First-principles data

## (010)-oriented SnGaAu3 surface [P21/m, no. 11], d_slab = 6.3 Å
DFT-PBEsol results
work function: 4.68 eV

## Zn6Pt5Rh [P2/m, no. 10], neutral vacant Pt site (next to 4 Pt and 8 Zn), vs. pure elements, 24 atoms/cell
TM results
remark: doubtful: it includes the strain energy of another functional's geometry
formation energy: 1.82 eV

## (10-11)-oriented Pt3Ca4 surface [R-3m, no. 166], d_slab = 4.1 Å
r2SCAN+SOC results
work function: 2.22 eV

## PdPtGe [P63mc], (10-10) surface, 14.2 Å film
DFT-r2SCAN results
work function: 4.76 eV

## (110)-oriented CdBeO2 surface [I-42d, no. 122], d_slab = 9.8 Å
r2SCAN+rVV10 results
ionization energy: 6.08 eV

## GaIn2SbP2 [C2/m, no. 12]
PET-OMat-S (machine-learned potential) results
volume: 22.2 Å³/atom

## VCr3Pt12 [Im-3m]
DFT (LDA) results
volume: 14.1 Å³/atom

## (001)-oriented GaZr2Y surface [Cmcm, no. 63], d_slab = 8.3 Å
DFT-HSE06 results
remark: doubtful: it includes the strain energy of another functional's geometry
surface energy: 1.41 J/m2

## KCdAs [P4/nmm], (100) surface, 6.8 Å film
optB88-vdW results
ionization energy: 3.43 eV

## Zn4Hg2SeTe5 [Cm, no. 8], Cd incorporated on the Hg sublattice (next to 2 Se and 2 Te), 1/6 substitution
DFT (LDA) results
substitution energy: -0.56 eV

## (110)-oriented Sc3CP surface [Cmcm, no. 63], d_slab = 13.3 Å
HSE03 results
density of states within about 0.2 eV of the Fermi level: 0.606 states/eV per atom

## Sn3NiPd2La3 [P31m, no. 157], Ga incorporated on the Sn sublattice, 1/9 substitution
DFT-r2SCAN results
lattice constant a: 7.650 Å
lattice constant c: 4.106 Å
mean distance from the doped site to its 12 nearest neighbours: 3.142 Å
change in volume per atom: -1.126 %